DFT results

At the r2SCAN level, GaAl7N8 (Cmmm) shows a maximum first-shell Al–neighbour separation r_max of 2.045 Å.
At the r2SCAN level, monoclinic Al4GeO8 (C2/m, no. 12) (+1% strain applied along the [100] axis) shows a maximum first-shell Al–neighbour separation r_max of 2.011 Å and a mean transverse strain ε_trans of -0.247 %.